Simulation summary

the reaction Al(iPr-amd)(C2H5)2* → Al(C2H5)2* + iPr-amd* on Al-terminated NiAl(100), iPr-amd: N,N'-diisopropylacetamidinate / harmonic transition-state theory on r2SCAN+rVV10//rev-vdW-DF2 (remark: the same calculation in rev-vdW-DF2 missed its lab check on barriers) / base-10 logarithm of the per-site reverse rate constant in s⁻¹ at 300 °C and unit coverages: 0.5 / reactive sticking coefficient at 300 °C (log10): 0.0
SiH4* dissociating into SiH3* and H* on Ni/Si-terminated NiSi (111) precovered with 1.9 1-dimethylamino-2-propoxide per square nanometre, 1.54 nm² cell, dmap: 1-dimethylamino-2-propoxide / harmonic transition-state theory on rev-vdW-DF2 (remark: this method missed its lab check on clean surfaces' barriers; the layer rearranges into a lower form than its reference; the layer has a lower arrangement that the search missed) / base-10 logarithm of the per-site reverse rate constant in s⁻¹ at 300 °C and unit coverages: -0.4
reaction Hf(CH3)2Cp2* → Hf(CH3)2(Cp)* + (Cp)* on Hf/N-terminated HfN(100) / harmonic transition-state theory on RPBE//rev-vdW-DF2 (remark: the saddle is mainly another motion than the bond's breaking) / base-10 logarithm of the per-site reverse rate constant in s⁻¹ at 300 °C and unit coverages: -9.4 / reactive sticking coefficient at 300 °C (log10): -21.5
the reaction HI* → H* + I* on Al-terminated Al3Ta(110) precovered with 6.5 I per nm², 1.4 nm² cell / harmonic transition-state theory on rev-vdW-DF2 (remark: this method missed its lab check on clean surfaces' barriers; the surface itself rearranges; the layer rearranges into a lower form than its reference; the layer rearranges into a higher form than its reference, and a lower one may exist; an adsorbed state may be short-lived; the layer has a lower arrangement that the search missed; the products may have a lower form, or attract) / base-10 logarithm of the per-site reverse rate constant in s⁻¹ at 300 °C and unit coverages: 5.4
reaction HI* → H* + I* on Mo(110) precovered with 2.3 acac per nm², 1.75 nm² cell, acac: acetylacetonate / harmonic transition-state theory on optB88-vdW//rev-vdW-DF2 (remark: the same calculation in rev-vdW-DF2 missed its lab check on clean surfaces' barriers; the layer rearranges into a higher form than its reference, and a lower one may exist; the layer has a lower arrangement that the search missed; the saddle is mainly another motion than the bond's breaking) / base-10 logarithm of the per-site reverse rate constant in s⁻¹ at 300 °C and unit coverages: -13.9
the reaction N2O* → NO* + N* on Ru(0001) precovered with 4.9 C2H5 per nm², 1.02 nm² cell / harmonic transition-state theory on RPBE//rev-vdW-DF2 (remark: the layer has a lower arrangement that the search missed; the layer rearranges into a higher form than its reference, and a lower one may exist; the search may have missed a lower arrangement of the layer) / base-10 logarithm of the per-site reverse rate constant in s⁻¹ at 300 °C and unit coverages: -6.2
bimolecular surface reaction of WF6 and Si(CH3)3 adsorbates to WF5 and SiF(CH3)3 adsorbates on the (110) face of tungsten / harmonic transition-state theory on RPBE//rev-vdW-DF2 (remark: the path may rise further; a lower path, on which other bonds change too, may exist; only an estimate, as no saddle converged; further bonds break past the saddle) / base-10 logarithm of the per-site reverse rate constant in s⁻¹ at 300 °C and unit coverages: -8.5
reaction Rh(cod)(Cp)* + O* → Rh(cyclo[CCHCHCHCH])(cod)* + OH* on Rh(111), cod: 1,5-cyclooctadiene / harmonic transition-state theory on RPBE//rev-vdW-DF2 (remark: an adsorbate's ring lies on the surface, and has nearly left its metal) / base-10 logarithm of the per-site reverse rate constant in s⁻¹ at 300 °C and unit coverages: -3.2
H transfer from adsorbed SiH2I2 to the surface, leaving adsorbed SiHI2, on Si-terminated C54-TiSi2(111) already bearing 4.4 CH3CH(CH3)O per square nanometer, 1.36 nm² surface supercell / harmonic transition-state theory on r2SCAN+rVV10//rev-vdW-DF2 (remark: the same calculation in rev-vdW-DF2 missed its lab check on clean surfaces' barriers; the surface itself rearranges; the layer rearranges into a higher form than its reference, and a lower one may exist; the layer has a lower arrangement that the search missed; counts from the reactant's rearranged layer; the top may be too high, as its layer is in a higher form than the reactant's; the search may have missed a lower arrangement of the layer) / base-10 logarithm of the per-site reverse rate constant in s⁻¹ at 300 °C and unit coverages: -1.3
reaction H2* + I* → HI* + H* on Al-terminated Al3Ti(110) precovered with 6.4 I per nm², 1.4 nm² surface supercell / harmonic transition-state theory on rev-vdW-DF2 (remark: this method missed its lab check on clean surfaces' barriers; the layer has a lower arrangement that the search missed; the surface itself rearranges; may be too fast, as any rise to the separated fragments isn't counted; a reactant or product has no intact minimum) / base-10 logarithm of the per-site reverse rate constant in s⁻¹ at 300 °C and unit coverages: 5.9
bond scission of adsorbed AlHCl2 that gives AlCl2* and H* on cobalt (0001) / harmonic transition-state theory on RPBE//rev-vdW-DF2 (remark: no saddle, as the path falls straight to the products) / base-10 logarithm of the per-site reverse rate constant in s⁻¹ at 300 °C and unit coverages: 4.8 / reactive sticking coefficient at 300 °C (log10): 0.0
reaction Ru(C6H6)(chd)* → Ru(cyclo[CH2CHCHCHCHCH])(C6H6)* + H* on Al/Ru-terminated RuAl(110), chd: 1,3-cyclohexadiene / harmonic transition-state theory on optB88-vdW//rev-vdW-DF2 (remark: the same calculation in rev-vdW-DF2 missed its lab check on barriers; an adsorbate's ring lies on the surface, and has nearly left its metal; the barrier may be too low, as DFT didn't follow the whole path) / base-10 logarithm of the per-site reverse rate constant in s⁻¹ at 300 °C and unit coverages: -6.2
SiH2I2(ads) → SiHI2(ads) + H(ads) on iPr-dad-precovered (0.6 nm⁻²) Co/Si-terminated CoSi(100), 1.56 nm² cell, iPr-dad: 1,4-diisopropyl-1,4-diazabutadiene / harmonic transition-state theory on rev-vdW-DF2 (remark: this method missed its lab check on clean surfaces' barriers; an adsorbed state may be short-lived) / base-10 logarithm of the per-site reverse rate constant in s⁻¹ at 300 °C and unit coverages: 7.6
surface reaction O3* → O2* + O* over Ir(111) in the presence of 1.9 adsorbed acac groups per nm², 1.61 nm² cell, acac: acetylacetonate / harmonic transition-state theory on RPBE//rev-vdW-DF2 (remark: an adsorbed state may be short-lived; no saddle was found on the path) / base-10 logarithm of the per-site reverse rate constant in s⁻¹ at 300 °C and unit coverages: -4.4
the reaction AlH2(acac)* → AlH(acac)* + H* on Pt(111), acac: acetylacetonate / harmonic transition-state theory on rev-vdW-DF2 (remark: this method missed its lab check on barriers; a pose with a barely broken bond is lower; the saddle is mainly another motion than the bond's breaking) / base-10 logarithm of the per-site reverse rate constant in s⁻¹ at 300 °C and unit coverages: -11.9
reaction Si3H8* → SiH3SiH2* + SiH3* on Si-terminated PtSi(011) (axes b < a < c) precovered with 15.8 Si per nm², 1.58 nm² surface supercell / harmonic transition-state theory on optB88-vdW//rev-vdW-DF2 (remark: the same calculation in rev-vdW-DF2 missed its lab check on clean surfaces' barriers; the surface itself rearranges; the layer rearranges into a lower form than its reference; the search may have missed a lower arrangement of the layer) / base-10 logarithm of the per-site reverse rate constant in s⁻¹ at 300 °C and unit coverages: -11.2
the reaction Rh(C2H4)2(Cp)* → Rh(cyclo[CCHCHCHCH])(C2H4)2* + H* on Si-terminated MnP-type RhSi(011) (axes b < a < c) / harmonic transition-state theory on rev-vdW-DF2 (remark: this method missed its lab check on barriers; an adsorbate's ring lies on the surface, and has nearly left its metal) / base-10 logarithm of the per-site reverse rate constant in s⁻¹ at 300 °C and unit coverages: -1.4
reaction Si3H8* + Cl* → SiH3SiH2SiH2* + HCl* on Ni-terminated δ-Ni2Si(100) (axes b < a < c) precovered with 5.7 Cl per nm², 1.05 nm² surface supercell / harmonic transition-state theory on rev-vdW-DF2 (remark: this method missed its lab check on clean surfaces' barriers; an adsorbed state may be short-lived; an adsorbate has partly split; the barrier may be too high, as the path starts above the reactants' lowest state; the layer rearranges into a higher form than its reference, and a lower one may exist; close to its periodic image, so may depend on the cell's size) / base-10 logarithm of the per-site reverse rate constant in s⁻¹ at 300 °C and unit coverages: -1.2
dissociation of Ta(CH3)3(NH3)Cl2* into Ta(CH3)3(NH2)Cl2* and H* on N-terminated ε-TaN(10-11) / harmonic transition-state theory on r2SCAN+rVV10//rev-vdW-DF2 (remark: the same calculation in rev-vdW-DF2 missed its lab check on barriers; a bond is so stretched that an adsorbate may be little more than its pieces; a pose with a barely broken bond is lower; the barrier may be far too high, as the path may not begin at the reactant's lowest pose; only an estimate, as no saddle converged; further bonds break past the saddle) / base-10 logarithm of the per-site reverse rate constant in s⁻¹ at 300 °C and unit coverages: -3.4
ZnI_ads → Zn_ads + I_ads on the (111) surface of copper / harmonic transition-state theory on optB88-vdW//rev-vdW-DF2 (remark: the same calculation in rev-vdW-DF2 missed its lab check on barriers; no saddle was found on the path) / base-10 logarithm of the per-site reverse rate constant in s⁻¹ at 300 °C and unit coverages: 12.6
cleavage of CH3C* into CH2C* and H* on the Al/Cu-terminated (101) surface of θ-phase CuAl2 / harmonic transition-state theory on rev-vdW-DF2 (remark: this method missed its lab check on barriers; the surface itself rearranges) / base-10 logarithm of the per-site reverse rate constant in s⁻¹ at 300 °C and unit coverages: 5.1
the reaction SiH2I2* → SiH2I* + I* on Si-terminated tetragonal WSi2(112) precovered with 14.5 Si per nm², 1.24 nm² cell / harmonic transition-state theory on optB88-vdW//rev-vdW-DF2 (remark: the same calculation in rev-vdW-DF2 missed its lab check on clean surfaces' barriers; an adsorbed state may be short-lived; the barrier may be far too high, as the path may not begin at the reactant's lowest pose; the search may have missed a lower arrangement of the layer) / base-10 logarithm of the per-site reverse rate constant in s⁻¹ at 300 °C and unit coverages: -2.0
the reaction Mo((CH3)3CN)2(N(CH3)2)2* → Mo((CH3)3CN)2(N(CH3)2)* + N(CH3)2* on Si-terminated Mo5Si3(110) / harmonic transition-state theory on RPBE//rev-vdW-DF2 (remark: the barrier may be far too high, as the top wasn't joined to the reactant; no saddle, as the path falls straight to the products) / base-10 logarithm of the per-site reverse rate constant in s⁻¹ at 300 °C and unit coverages: 2.3 / reactive sticking coefficient at 300 °C (log10): -20.4
the reaction SiH2I2* → SiHI2* + H* on Si-terminated CoSi2(111) precovered with 3.6 CO per nm², 1.12 nm² cell / harmonic transition-state theory on RPBE//rev-vdW-DF2 / base-10 logarithm of the per-site reverse rate constant in s⁻¹ at 300 °C and unit coverages: 4.8 / log₁₀ of the reaction probability per gas-surface collision at 300 °C, without blocking by the layer: -13.2
reaction SiH3CH3* → CH3* + SiH3* on Ru/Si-terminated CsCl-type RuSi(110) precovered with 2.1 tmm per nm², 0.97 nm² cell, tmm: trimethylenemethane / harmonic transition-state theory on r2SCAN+rVV10//rev-vdW-DF2 (remark: the same calculation in rev-vdW-DF2 missed its lab check on clean surfaces' barriers; the surface itself rearranges) / base-10 logarithm of the per-site reverse rate constant in s⁻¹ at 300 °C and unit coverages: -2.9 / log₁₀ of the reaction probability per gas-surface collision at 300 °C, without blocking by the layer: -8.1
the reaction SiH4* → SiH3* + H* on Si-terminated tetragonal MoSi2(112) precovered with 1.8 C6H6 per nm², 1.65 nm² cell / harmonic transition-state theory on optB88-vdW//rev-vdW-DF2 (remark: the same calculation in rev-vdW-DF2 missed its lab check on clean surfaces' barriers; an adsorbed state may be short-lived) / base-10 logarithm of the per-site reverse rate constant in s⁻¹ at 300 °C and unit coverages: 3.1
reaction Hf(cyclo[CCHCHCHCH])CpCl2* → HfCpCl2* + cyclo[CCHCHCHCH]* on Si-terminated HfSi(210) (axes b < c < a) / harmonic transition-state theory on r2SCAN+rVV10//rev-vdW-DF2 (remark: the same calculation in rev-vdW-DF2 missed its lab check on barriers; no saddle was found on the path) / base-10 logarithm of the per-site reverse rate constant in s⁻¹ at 300 °C and unit coverages: 1.2
reaction cyclo[CH(CH2CH3)CH2CH2CH2CH2]* → cyclo[C(CH2CH3)CH2CH2CH2CH2]* + H* on Al-terminated Ni2Al3(10-11) / harmonic transition-state theory on RPBE//rev-vdW-DF2 / base-10 logarithm of the per-site reverse rate constant in s⁻¹ at 300 °C and unit coverages: -2.7 / reactive sticking coefficient at 300 °C (log10): -21.6
the reaction N2* → 2 N* on Si-terminated NbSi2(10-12) precovered with 5.9 N per nm², 1.53 nm² cell / harmonic transition-state theory on RPBE//rev-vdW-DF2 (remark: the surface itself rearranges; the layer rearranges into a lower form than its reference; counts from the reactant's rearranged layer) / base-10 logarithm of the per-site reverse rate constant in s⁻¹ at 300 °C and unit coverages: -2.1
reaction Ti(NH3)CpCl3* → TiCpCl3* + NH3* on N/Ti-terminated TiN(100) / harmonic transition-state theory on rev-vdW-DF2 (remark: this method missed its lab check on barriers; an adsorbed state has a lower form, perhaps behind a barrier) / base-10 logarithm of the per-site reverse rate constant in s⁻¹ at 300 °C and unit coverages: 9.4
the reaction MoBr4* + Si* → MoBr3* + SiBr* on Si-terminated Mo3Si(110) precovered with 17.7 Si per nm², 1.35 nm² cell / harmonic transition-state theory on optB88-vdW//rev-vdW-DF2 (remark: the same calculation in rev-vdW-DF2 missed its lab check on clean surfaces' barriers; the surface itself rearranges; an adsorbed state may be short-lived; the barrier may be too high, as the path starts above the reactants' lowest state; the search may have missed a lower arrangement of the layer; a lower path, on which other bonds change too, may exist; the barrier may be too low, as DFT didn't follow the whole path; DFT didn't follow the whole path) / base-10 logarithm of the per-site reverse rate constant in s⁻¹ at 300 °C and unit coverages: -7.7